r2SCAN predicts that antifluorite Rb2S in Fm-3m has a cohesive energy of 2.70 eV per atom. In the lab, Rb2S (Fm-3m) shows a cohesive energy of 191.1 kcal/mol (experimental atomization energy per formula unit). r2SCAN gives Cs2W3O9(TeO3) in P6_3 a cohesive energy of 5.60 eV per atom. r2SCAN+rVV10 predicts that A15 Cr3Ga in Pm-3n has a cohesive energy of 3.57 eV per atom. r2SCAN gives tetragonal AgGaS2 a cohesive energy of 3.52 eV per atom.